{"compound": "a-InGaZnO4 at a low density of 4.75 g/cm³", "system": "24 Ga atoms, defect-free, quenched sample 3", "method": "HSE06 on r²SCAN geometries", "remark": "such values missed their lab check; a learned potential made the glass", "mean absolute ⁷¹Ga NQCC (C_Q) over all Ga nuclei [MHz]": 16.9, "average magnitude of C_Q(⁷¹Ga) for the 23 Ga atoms bonded to 4 O [MHz]": 17.0}
{"compound": "amorphous In-Ga-Zn oxide (In:Ga:Zn = 2:1:2)", "system": "14 Ga atoms, defect-free, quenched sample 4", "method": "HSE06 on r²SCAN geometries", "remark": "such values missed their lab check; a learned potential made the glass", "mean absolute ⁷¹Ga NQCC (C_Q) over all Ga nuclei [MHz]": 16.5, "average magnitude of C_Q(⁷¹Ga) for the 10 Ga atoms bonded to 4 O [MHz]": 16.5, "average magnitude of C_Q(⁷¹Ga) for the 3 Ga atoms bonded to 5 O [MHz]": 17.5}